{"formula": "adsorbate-free TiN(100) paired with non-crystalline SiO2 bearing 4.1 OH per square nanometre", "case": "initial uptake of RuO4 after the inhibitor trimethoxy(propyl)silane (100 Pa; a layer with a one-molecule gap in each cell wherever it stays), precursor at 10 Pa", "xc": "transition-state theory on r2SCAN+rVV10 (no better than guessing on published processes)", "remark": "this method missed its lab check on sticking probabilities; first steps on ideal surfaces, not a film's selectivity; one patch of a glass that a learned potential made; the limits are for a further step that takes 1 s or no time; the slab has a lower form; this approach missed its lab check on selectivity; uptake on TiN(100) may be too high", "lower limit of log10 of the uptake rate on TiN(100) over that on SiO2 (150 °C)": 11.3, "lower limit of log10 of the uptake rate on TiN(100) over that on SiO2 (250 °C)": 10.0, "lower limit of log10 of the uptake rate on TiN(100) over that on SiO2 (350 °C)": 9.1, "upper limit of log10 of the uptake rate on TiN(100) over that on SiO2 (150 °C)": 23.4, "upper limit of log10 of the uptake rate on TiN(100) over that on SiO2 (250 °C)": 22.0, "upper limit of log10 of the uptake rate on TiN(100) over that on SiO2 (350 °C)": 21.1}